When Mn₂Ti₃O₈ (P4₃32) is calculated with DFT (r2SCAN), the bulk modulus is 131 GPa.
When a (001) slab of Hf₄AlP (I422) is calculated with r²SCAN+rVV10, the surface energy is 2.42 J/m².
We ran DFT (r2SCAN) on a (041) slab of Fe₂CoSn₃ (Cmmm) and found that its electron work function is 4.30 eV.
When CdZn4Se5 (I-4) is calculated with r²SCAN+rVV10, the shear modulus is 26 GPa and the modulus of elasticity is 68 GPa.
We ran r²SCAN+rVV10 on CaTeO₃ (calcium tellurite) (Pnma) and found that its shear modulus is 38 GPa and its modulus of elasticity is 97 GPa.
When Cᵢ in Ba₄Nb₁₄O₂₃ (Cmmm) is calculated with DFT (r2SCAN), the C–host binding energy for a single guest atom is 0.31 eV, the relaxation volume of one C interstitial is 6.3 Å³ and the change in total magnetization of the cell upon insertion of one C atom is 0.00 μ_B.
We ran RPA, on RPBE's structures on a (001) slab of ThCo₂B₂ (I4/mmm) and found that its CO adsorption energy E_ads calculated within the random-phase approximation (RPA) is -2.32 eV.
When KGe3As3 (Pnma) is calculated with the study of doping limits (r²SCAN, against HSE06's band edges), the n-type Fermi-level pinning position below the conduction band edge is 0.50 eV and the E_F − E_V at the p-type doping limit is 0.47 eV.
When a (110) slab of double perovskite strontium copper tellurate (against: InP) is calculated with band alignment (HSE06, as a correction to r²SCAN+rVV10) (remark: about 1.0 eV more on a face of like energy), the HSE06 hole injection barrier from InP is -0.37 eV and the minimum band offset relative to InP (HSE06) is -0.37 eV.
We ran r²SCAN+rVV10 on hcp thallium metal and found that its shear modulus is 6 GPa and its modulus of elasticity is 18 GPa. When Tl (P63/mmc) is measured, the shear modulus is 2.8 GPa (hexagonal) and the Young's modulus is 7.9 GPa.
When B2 YRh is calculated with DFT (LDA), the bulk modulus is 133 GPa.
We ran RPBE on a (101̄1) slab of LaCu₂ (P6/mmm) and found that its RPBE-calculated hydrogen adsorption energy ΔE_H* is -0.498 eV.
When the (11-1) surface of Mg3WO6 (P21/c) is calculated with DFT (r2SCAN), the surface energy is 1.26 J/m².
We ran DFT (r2SCAN) on neutral Vac_Ga in AgGaTe₂ (silver gallium telluride) (I4̄2d) and found that its net moment change per monovacancy (ΔM_vac) is 0.00 μ_B.
When YZr₂Ga (P4/mmm) is calculated with DFT (r2SCAN), the shear modulus is 42 GPa and the modulus of elasticity is 108 GPa.
We ran DFT (r2SCAN) on a (112̄1) slab of V₃C (P6₃22) and found that its surface energy is 2.84 J/m².
We ran DFT (r2SCAN) on Mn₆Fe₇ (Cm) and found that its D_calc is 7.31 g/cm^3, its E_coh per atom is 3.72 eV/atom and its DOS(E_F) is 0.739 per eV per atom.
When SrAl2Si2O8 (C2/c) is calculated with hybrid DFT (HSE06), the theoretical bandgap energy is 6.54 eV.
When ZrP (zirconium monophosphide) (Fm3̄m) is calculated with DFT (r2SCAN), the D_calc is 5.48 g/cm^3, the energy above the convex hull of competing phases is 44 meV per atom, the E_coh per atom is 6.05 eV/atom and the DOS(E_F) is 0.45 per eV per atom. Experimentally, it has a density of 5.43 g/cm³ (α, X-ray).
When LaRuGa₃ (Pm3̄m) is calculated with r²SCAN+rVV10, the net magnetization is 0.02 μ_B/atom.
When V₂Rh₅Ge (P4/mmm) is calculated with DFT (r2SCAN), the net magnetization is 0.00 μ_B/atom.
We ran DFT (r2SCAN) on Rb2BaOsO6 (R-3) and found that its D_calc is 5.60 g/cm^3, its energy above the convex hull of competing phases is 4 meV per atom and its E_coh per atom is 4.66 eV/atom.
We ran DFT (r2SCAN) on OsSb (P63/mmc) and found that its shear modulus is 71 GPa and its modulus of elasticity is 190 GPa.
We ran DFT (r2SCAN) on PtGa15Sn8O32 (P1) (remark: the magnetic order is undecided) and found that its max. atomic moment is 0.38 μ_B, its magnetization is 0.01 T and its energetic preference for ferromagnetism over the lowest-lying alternative ordering is 0.0 meV per magnetic atom.